DFT results

In4AlP2Sb3 (Cm), (010) surface, 8.7 Å film / PBEsol / surface energy per unit area 0.49 J/m^2
SrCa3Zn4O8 (Pm) / vdW-DF-cx (remark: doubtful: it includes the strain energy of another functional's geometry) / energy relative to the composition-weighted average of SrZnO2 and CaZnO2 in their Pnma forms 11.76 meV per atom
TaFePt2 (I4/mmm), (100) surface, 5.7 Å thick / PBEsol / mean density of states in a window of roughly ±0.2 eV centred on EF 1.021 states/eV per atom / spin polarization around the Fermi energy -17.04 % / largest local magnetic moment (spin contribution) 2.996 μ_B
TaTe4 (P4/mcc), Nb_Ta center, site fraction 1/8 / PBEsol / theoretical energy gap between occupied and unoccupied states 0.000 eV
HoH2O2Cl (P21/m), (010) surface, 5.4 Å thick / SevenNet-l3i5 (machine-learned potential) / surface energy per unit area 0.48 J/m^2
HfZrTa2W4C8 (P-1) / r2SCAN / theoretical energy gap 0.00 eV
SnPtS4 (P-3m1), Sn_i⁰ center, 36-atom simulation cell / r2SCANh (remark: doubtful: the step to a band edge, which was taken from another method's bands, may not hold here) / theoretical energy gap between occupied and unoccupied states 0.000 eV
ZrTi3Sb2P2 (P3m1), V_P⁰ center (next to 6 Ti), 32-atom cell, μi = μi(pure element) / r2SCAN / defect formation enthalpy ΔHf 4.74 eV
Ca4AlSn3 (C2/c), Na substituting for Ca, 1 in 16 / PBEsol (remark: doubtful) / mean density of states in a window of roughly ±0.4 eV centred on EF 0.322 states/eV per atom
Ga4NAs3 (Pm), P_N center, site fraction 1/4 / HSE06 / theoretical energy gap between occupied and unoccupied states 0.058 eV
Sn, (110) surface slab, around 8 angstroms thick, outermost tin swapped out for bismuth / HSE06 / work function Φ 4.03 eV
Rb2NiBr5 (I4mm), (100) surface, 11.1 Å thick / HSE06 / total magnetic moment per atom 0.12 μB/atom
Ba5Zn4Ga (P4/mmm) / PBEsol / elastic modulus C33 44.17 GPa / elastic modulus C44 21.38 GPa / Poisson's ratio from the Hill-averaged bulk and shear moduli 0.217 / longitudinal wave velocity of the polycrystalline aggregate 3.035 km/s / transverse sound velocity vt of the polycrystalline aggregate 1.825 km/s / ΘD (elastic) 189.8 K
Zr5Pb3P (P63/mcm) / r2SCAN / cell length a 8.689 Å / length of lattice vector c 6.043 Å
BaPdP (P63/mmc), (11-20) surface, 8.3 Å film / MACE-MPA-0 (machine-learned potential) / surface energy per unit area 0.80 J/m^2
Rb2UO4 (I4/mmm), (100) surface, 4.3 Å thick / r2SCAN / surface energy per unit area 0.55 J/m^2